{"compound": "a-SiO2 with OH:Si = 1:6 (Si36O75H6 cell)", "system": "one triplet O2 molecule, at the critical doorway of a single cell, a ring made of 10 Si and 10 O, centred 2.28 Å from the nearest atom in the unperturbed glass structure, O–O closest approach of 2.58 Å", "method": "r2SCAN+rVV10", "remark": "not checked against measurements; the glass is a bond-switching model; the search can miss sites where the gas takes an electron or reacts", "energy barrier for permeation from the gas phase to the highest saddle point on the most favourable path through the glass [eV]": 0.21, "migration barrier from the lowest-energy site to the highest saddle point on the most favorable path through the glass [eV]": 0.51, "zero-point energy correction to the permeation barrier [eV]": 0.04}
{"compound": "one H2 molecule on free-standing graphene with a 21.8° tilt boundary of pentagons and heptagons", "method": "RPBE-D3(0) on r2SCAN+rVV10 geometries", "remark": "r2SCAN+rVV10 missed its lab check on the few such cases measured", "physical adsorption energy (negative = energetically favorable) [eV]": -0.061}
{"compound": "O-vacancy defect near the interface of an amorphous Al2O3 film on amorphous SiO2", "system": "3-coordinated site (all Al) in amorphous Al2O3, 2.1 Å away from interface 2", "method": "HSE06 hybrid DFT", "remark": "one site in one model; a metastable level; the glass itself may hold the carrier; this method missed its lab check; includes rebonding", "vertical defect level above the valence band edge of amorphous Al2O3, charge state -1 to -2 [eV]": 6.24, "lattice relaxation energy following the vertical -1 → -2 transition [eV]": 1.09, "vertical defect level above the valence band edge of amorphous Al2O3, charge state -2 to -1 [eV]": 3.86, "lattice relaxation energy following the vertical -2 → -1 transition [eV]": 1.30, "offset ΔQ of the potential energy minima in the configuration coordinate diagram, -1/-2 [amu^½ Å]": 4.1}
{"compound": "Ru(10-10)/F/Ru(10-10) sandwich (hcp Ru, 6.9 F atoms per nm²)", "system": "from bottom to top, no twist between close-packed directions", "method": "r2SCAN meta-GGA", "remark": "an idealized interface; a lower structure may exist", "areal Bader charge density of the F [e/nm²]": -4.7}
{"compound": "gaseous SeO2Br", "system": "name: bromodioxoselenium", "method": "PBE0-D3(BJ)//ωB97X-D3(BJ)", "remark": "not checked against measurements", "vertical ionisation energy (VIE) [eV]": 10.96, "IE_ad (rearranged cation structure) [eV]": 9.22, "vertical electron affinity EA_v [eV]": 3.84, "adiabatic electron affinity (AEA) [eV]": 4.34, "negative-ion vertical detachment energy [eV]": 4.58}
{"compound": "low-density amorphous InGaZnO4 (5.53 g/cm³)", "system": "Zn atom (bonded to 4 O; 3.61 Å from the defect) at interstitial H (charge +1; as a hydroxyl; nearest metals Zn at 2.5 Å, In at 2.6 Å, In at 2.6 Å, In at 2.7 Å and Ga at 2.9 Å)", "method": "LAK on r2SCAN geometries", "remark": "such values missed their lab check; a learned potential made the glass", "nuclear quadrupole coupling constant C_Q of ⁶⁷Zn [MHz]": 21.2}
{"compound": "4H-SiC", "space_group": "#186", "system": "Cr dopant on a Si site, 4H polytype, charge +1, spin 1/2, on the hexagonal site of Si, about C1 symmetry, nucleus: Si with 4 C at 1.87 to 1.91 Å, 3.1 Å from the atom with the most spin, the lower in isotropic coupling's size of 2 such", "method": "HSE06 hybrid DFT", "remark": "the isotropic part lacks core polarization", "weakest principal silicon-29 hyperfine coupling [MHz]": -11.3, "median-magnitude eigenvalue of A(²⁹Si) [MHz]": -12.2, "largest-magnitude principal value of the ²⁹Si hyperfine tensor [MHz]": -15.2}
{"compound": "MoO2Cl2 adsorbed at the bare (101) facet of anatase-phase TiO2", "system": "molecularly adsorbed at 0.86 per nm²", "method": "r2SCAN+rVV10", "remark": "partly dissociated, with a bond stretched by over 18%", "deformation energy of the surface [eV]": 1.67, "deformation energy of the adsorbate [eV]": 2.22, "adsorbate-surface interaction energy E_int at the adsorbed geometry [eV]": -5.58, "nonlocal dispersion contribution to the adsorption energy [eV]": -0.45, "ΔZPVE upon adsorption [eV]": 0.03, "top harmonic vibrational wavenumber of the adsorbate [cm-1]": 1033}
{"compound": "the gas-phase dissociative ionization e⁻ + Zn(CH2Ph)Cl → Zn(CH2Ph) + Cl⁺ + 2 e⁻", "method": "PBE0-D3(BJ)//ωB97X-D3(BJ)", "remark": "not checked against measurements", "0 K thermochemical limit for the reaction [eV]": 17.45}
{"compound": "adsorbate-free W(110) surface", "system": "ordered monolayer of the phosphonic acid C6H7O3P (R-PO(OH)2 → RPO3H* + ½ H2, R = phenyl), 2-molecule cell, 4.04 molecules/nm²", "method": "rev-vdW-DF2", "remark": "this kind of calculation missed its lab check", "molecular layer thickness, taken as the vertical distance from the uncoated surface's top atom to the layer's top atom, H not counted [Å]": 7.3}
{"compound": "a single Au adatom on Mo(110)", "system": "unreacted with the surface", "method": "DFT (PBEsol)", "remark": "the same calculation in r2SCAN+rVV10 missed its lab check", "adatom adsorption energy vs. free atom, sign chosen so that positive means bound [eV]": 4.07}
{"compound": "clean Cu(111) surface versus an a-HfO2 surface with 6.7 OH groups per nm²", "system": "initial uptake of tetrakis(tert-butoxo)hafnium after the inhibitor butanethiol (100 Pa; a full layer wherever it stays), p_precursor = 10 Pa", "method": "transition-state theory on r2SCAN+rVV10 (no better than guessing on published processes)", "remark": "this method missed its lab check on sticking probabilities; first steps on ideal surfaces, not a film's selectivity; one patch of a glass that a learned potential made; the limits are for a further step that takes 1 s or no time; this approach missed its lab check on selectivity; uptake on Cu(111) is rough; uptake on HfO2 is rough", "lower bound on the orders of magnitude by which uptake is faster on Cu(111) than on HfO2 at 150 °C": -35.0, "lower bound on the orders of magnitude by which uptake is faster on Cu(111) than on HfO2 at 250 °C": -28.0, "upper limit of log10 of the uptake rate on Cu(111) over that on HfO2 at 150 °C": -20.8, "upper limit of log10 of the uptake rate on Cu(111) over that on HfO2 at 250 °C": -16.3}
{"compound": "electron-impact production of S⁺ from gaseous BeS with neutral Be and 2 free electrons in the final state", "method": "r2SCAN-D4//ωB97X-D3(BJ)", "remark": "not checked against measurements", "0 K thermochemical limit for the reaction [eV]": 13.96}
{"compound": "B-Nb2O5", "space_group": "C2/c", "system": "Ti on Nb's site", "method": "HSE06 hybrid DFT", "remark": "less sure for a partly filled d or f shell; the host's gap is unsure; this method missed its lab check", "(3+/2+) CTL above the VBM [eV]": 0.97, "(3+/2+) CTL below the CBM [eV]": 3.20, "(2+/−) CTL above the VBM [eV]": 1.25, "(2+/−) CTL below the CBM [eV]": 2.92}
{"compound": "gaseous tris(diethylamido)aluminium (Al(NEt2)3)", "system": "N atom (bonded to 2 C and Al; one of 3 alike), isolated, in vacuum", "method": "r2SCAN+rVV10", "shortest N–C bond length [Å]": 1.45, "longest N–C bond [Å]": 1.46, "length of the N–Al bond [Å]": 1.79}
{"compound": "[Zn(C6H4O2)(H2O)4]⁰(aq)", "system": "octahedral, singlet, ligand bound by 2 phenolic O; ligand, in any protonation state: catecholate", "method": "ωB97M-V/SMD//B3LYP-D4 with 12 explicit outer waters", "Σq_IAO(outer H2O) [e]": -0.04}